With DFT-r2SCAN, we obtain for monoclinic Au2Al2Se3Te (C2) a ΔEf of -0.52 eV atom⁻¹.
With SevenNet-0 (machine-learned potential), we obtain for tetragonal LiCd2GaTe4 (I-42m) a Voigt–Reuss–Hill shear modulus of 10.24 GPa, a Hill-averaged Young's modulus of 27.35 GPa, a C11 of 36.18 GPa, a C12 of 22.39 GPa, a C13 of 24.01 GPa and a C33 of 37.33 GPa.
With DFT-r2SCAN, we obtain for orthorhombic TaNb3Ni2 (Amm2) (-2.4% biaxial strain in (100), no Poisson relaxation) (remark: without LO-TO splitting) a highest phonon wavenumber at q = 0 (without LO–TO splitting) of 278 1/cm.
With DFT-HSE06, we obtain for CuPt-ordered InGaAs2 a calculated minimum direct energy gap of 0.453 eV. Measurements on Ga0.5In0.5As (alloy, F-43m) find a band gap of 0.81 eV.